First-principles data

MS-PBEl gives V4Fe5Ga (P4/mmm) a density of electronic states g(E) within roughly 0.2 eV on either side of the Fermi level of 0.759 states/eV per atom, a spin polarization around the Fermi energy of 57.17 % and a maximum local spin moment of 1.355 μB.

DFT-LDA predicts that the Ca3Ag2Ge4 (010) surface (C2/m) (4.4 Å thick film) has a density of electronic states g(E) within roughly 0.2 eV on either side of the Fermi level of 0.568 states/eV per atom.

BEEF-vdW predicts that the PtPd2Te3Se3 (11-20) surface (P3m1) (7.8 Å thick film) has a density of electronic states g(E) within roughly 0.2 eV on either side of the Fermi level of 0.440 states/eV per atom.

DFT (PBEsol) gives the NbV4Pt5 (101) surface (P4/mmm) (10.7 Å thick film) a density of electronic states g(E) within roughly 0.2 eV on either side of the Fermi level of 1.190 states/eV per atom.

r2SCAN meta-GGA gives the CaPd4P2 (001) surface (P42/mnm) (7.4 Å thick film) a density of electronic states g(E) within roughly 0.2 eV on either side of the Fermi level of 0.845 states/eV per atom.

optPBE-vdW gives the IrPt (001) surface (I41/amd) (15.5 Å thick film) a density of electronic states g(E) within roughly 0.2 eV on either side of the Fermi level of 1.275 states/eV per atom.

r2SCAN meta-GGA gives the Pt2ZnGe2 (10-10) surface (P-3m1) (11.2 Å thick film) (remark: doubtful) a density of electronic states g(E) within roughly 0.2 eV on either side of the Fermi level of 0.359 states/eV per atom.

HSE06 hybrid DFT gives the YPd6Zn5 (010) surface (Cmmm) (6.2 Å thick film) a density of electronic states g(E) within roughly 0.2 eV on either side of the Fermi level of 0.340 states/eV per atom.

r2SCAN meta-GGA gives the (110) surface of CoNiAs (F-43m) (5.7 Å film) a density of electronic states g(E) within roughly 0.2 eV on either side of the Fermi level of 0.642 states/eV per atom.

AM05 predicts that the Au3Sn2Ge2 (110) surface (C2/m) (11.3 Å thick film) has a density of electronic states g(E) within roughly 0.2 eV on either side of the Fermi level of 0.360 states/eV per atom.

DFT (PBEsol) predicts that the BaMnFeAs2 (100) surface (I-4m2) (5.9 Å thick film) has a density of electronic states g(E) within roughly 0.2 eV on either side of the Fermi level of 0.765 states/eV per atom, a spin polarization around the Fermi energy of -21.61 % and a maximum local spin moment of 2.874 μB.

optPBE-vdW gives a film with its surfaces parallel to the (110) planes of TaNbWMo (thickness ~9 Å, Ru replacing the outermost Mo atoms) a density of electronic states g(E) within roughly 0.2 eV on either side of the Fermi level of 0.827 states/eV per atom.